Calculated properties

Calculations on magnesium gold germanide (MgAu8Ge2) in C2/m with r2SCAN meta-GGA yield an average imaginary part of the interband relative permittivity (800–2500 nm) of 68.
With r2SCAN meta-GGA, we obtain for the Rh-Pt-Au compound RhPt2Au in P4/mmm an average imaginary part of the interband relative permittivity (800–2500 nm) of 63.
With r2SCAN meta-GGA, we obtain for calcium lanthanum germanide (CaLaGe2) in Amm2 an average imaginary part of the interband relative permittivity (800–2500 nm) of 19.
With r2SCAN meta-GGA, we obtain for the Sc-Ag-Zn compound ScAg5Zn2 in Amm2 an average imaginary part of the interband relative permittivity (800–2500 nm) of 48.
With r2SCAN meta-GGA, we obtain for the Y-Ni-In-Sn compound Y4Ni2InSn4 in C2/m an average imaginary part of the interband relative permittivity (800–2500 nm) of 27.
Calculations on the Ba-Au-Ga compound Ba2AuGa5 in Cmcm with r2SCAN meta-GGA yield an average imaginary part of the interband relative permittivity (800–2500 nm) of 23.
With r2SCAN meta-GGA, we obtain for Ir4Ga8B in I41/acd an average imaginary part of the interband relative permittivity (800–2500 nm) of 12.
With r2SCAN meta-GGA, we obtain for vanadium manganese cobalt silicide (VMnCo4Si2) in R-3m an average imaginary part of the interband relative permittivity (800–2500 nm) of 20.
With r²SCAN+rVV10, we obtain for TlSr4Sb3O in I4/mcm an average imaginary part of the interband relative permittivity (800–2500 nm) of 5.9.
With r2SCAN meta-GGA, we obtain for the Ca-Au-Sn compound Ca2Au3Sn in Pmm2 an average imaginary part of the interband relative permittivity (800–2500 nm) of 24.
Calculations on ruthenium iridium boride (RuIr5B4) in C2/m with r2SCAN meta-GGA yield an average imaginary part of the interband relative permittivity (800–2500 nm) of 22.
Calculations on the Ti-Pd-Zn compound Ti2Pd2Zn3 in C2/m with r2SCAN meta-GGA yield an average imaginary part of the interband relative permittivity (800–2500 nm) of 38.
With r2SCAN meta-GGA, we obtain for CaLaPt10 in Pmmm an average imaginary part of the interband relative permittivity (800–2500 nm) of 47.
With r2SCAN meta-GGA, we obtain for CaZnGe in P63/mmc an average imaginary part of the interband relative permittivity (800–2500 nm) of 12.
Calculations on Ta3TiGe2C2 in P3m1 with r2SCAN meta-GGA yield an average imaginary part of the interband relative permittivity (800–2500 nm) of 37.
Calculations on neodymium telluride (NdTe2) in P4/nmm with r²SCAN+rVV10 yield an average imaginary part of the interband relative permittivity (800–2500 nm) of 2.1.
With r2SCAN meta-GGA, we obtain for the Y-Pd-Sn compound YPd7Sn2 in I4/mmm an average imaginary part of the interband relative permittivity (800–2500 nm) of 25.
With r2SCAN meta-GGA, we obtain for the Pd-Pt-Au compound Pd5Pt4Au in P4/mmm an average imaginary part of the interband relative permittivity (800–2500 nm) of 53.
Calculations on YMnCoC2 in I-4m2 with r2SCAN meta-GGA yield an average imaginary part of the interband relative permittivity (800–2500 nm) of 34.
Calculations on the Ca-Pt compound Ca2Pt7 in R-3m with r2SCAN meta-GGA yield an average imaginary part of the interband relative permittivity (800–2500 nm) of 53.
With r2SCAN meta-GGA, we obtain for the Sc-Al-Sn compound Sc4Al3Sn in Pmm2 an average imaginary part of the interband relative permittivity (800–2500 nm) of 25.
With r2SCAN meta-GGA, we obtain for La2Ru2Ge2C in C2/m an average imaginary part of the interband relative permittivity (800–2500 nm) of 24.
Calculations on the Ag-Zn-In compound Ag4ZnIn in P4/mmm with r2SCAN meta-GGA yield an average imaginary part of the interband relative permittivity (800–2500 nm) of 19.
With r2SCAN meta-GGA, we obtain for Cu4Au4Zn3 in Immm an average imaginary part of the interband relative permittivity (800–2500 nm) of 25.